Compound, Space group, System, Functional, Average Be–N bond length over 3 bonds to the defect Be [Å], Average C–Al bond length over 3 bonds to the defect C [Å]
wurtzite AlN, P63mc, "Be on Al's site next to C on N's site, charge 0, C3v symmetry", HSE06 at r²SCAN's lattice, 1.716, 1.938